Simulation summary

| Crystal | Space group | Method | Result |
|---|---|---|---|
| Sr3AcRhO6 | R-3c | r2SCAN + spin-orbit coupling | spin splitting of the valence band 0.00 meV; valence-band spin-splitting strength αv 0.00 eV Å; spin-splitting energy ΔE (CB) 0.00 meV; conduction-band spin-splitting coefficient α 0.00 eV Å |
| α-B8Bi2O15 | - | r2SCAN + spin-orbit coupling | spin splitting of the valence band 0.00 meV; spin-splitting energy ΔE (CB) 12 meV |
| C14H20ClIrN2S | P-1 | r2SCAN + spin-orbit coupling | spin splitting of the valence band 0.00 meV; valence-band spin-splitting strength αv 0.00 eV Å; spin-splitting energy ΔE (CB) 0.00 meV; conduction-band spin-splitting coefficient α 0.00 eV Å |
| (AsCl3)3(Cl2) | Cm | r2SCAN + spin-orbit coupling | spin splitting of the valence band 3 meV; spin-splitting energy ΔE (CB) 1 meV |
| C16H26N2O7 | P1 | r2SCAN + spin-orbit coupling | spin splitting of the valence band 0.00 meV; spin-splitting energy ΔE (CB) 0.00 meV |
| BeBiF5 | C2/c | r2SCAN + spin-orbit coupling | spin splitting of the valence band 0.00 meV; valence-band spin-splitting strength αv 0.00 eV Å; spin-splitting energy ΔE (CB) 0.00 meV; conduction-band spin-splitting coefficient α 0.00 eV Å |
| AlKO6Ti2 | C2/c | r2SCAN + spin-orbit coupling | spin splitting of the valence band 0.00 meV; valence-band spin-splitting strength αv 0.00 eV Å; spin-splitting energy ΔE (CB) 0.00 meV; conduction-band spin-splitting coefficient α 0.00 eV Å |
| C18H16N2S4 | P21/c | r2SCAN + spin-orbit coupling | spin splitting of the valence band 0.00 meV; valence-band spin-splitting strength αv 0.00 eV Å; spin-splitting energy ΔE (CB) 0.00 meV; conduction-band spin-splitting coefficient α 0.00 eV Å |
| BaBiF7Zn | P2_1/c | r2SCAN + spin-orbit coupling | spin splitting of the valence band 0.00 meV; valence-band spin-splitting strength αv 0.00 eV Å; spin-splitting energy ΔE (CB) 0.00 meV; conduction-band spin-splitting coefficient α 0.00 eV Å |
| Rb3Bi2PaO9 | P-3m1 | r2SCAN + spin-orbit coupling | spin splitting of the valence band 0.00 meV; valence-band spin-splitting strength αv 0.00 eV Å; spin-splitting energy ΔE (CB) 0.00 meV; conduction-band spin-splitting coefficient α 0.00 eV Å |
| alluaudite-like In2Na3O12P3 | - | r2SCAN + spin-orbit coupling | spin splitting of the valence band 0.00 meV; valence-band spin-splitting strength αv 0.00 eV Å; spin-splitting energy ΔE (CB) 0.00 meV; conduction-band spin-splitting coefficient α 0.00 eV Å |
| AgCN4H4 | P-1 | r2SCAN + spin-orbit coupling | spin splitting of the valence band 0.00 meV; valence-band spin-splitting strength αv 0.00 eV Å; spin-splitting energy ΔE (CB) 0.00 meV; conduction-band spin-splitting coefficient α 0.00 eV Å |